DFT results

- α-aluminum oxide, $\mathrm{As_{Al}}$ center, charge -3, spin 1/2, about C1 symmetry, nucleus: Al with 6 O at 1.83 to 1.98 Å, 4.56 Å from the atom with the most spin: hybrid DFT (HSE06) (remark: this charge is never the stable one) ²⁷Al C$_{Q}$ -3.08 MHz, asymmetry parameter η 0.62, ∫(ρ↑ − ρ↓) dV over the atom's Voronoi cell 0.006 electrons, atomic s spin population ρ$_{s}$ (PAW sphere) 0.002 electrons, p-projected spin magnetization within the atom's PAW sphere 0.002 electrons, d-projected spin magnetization within the atom's PAW sphere 0.001 electrons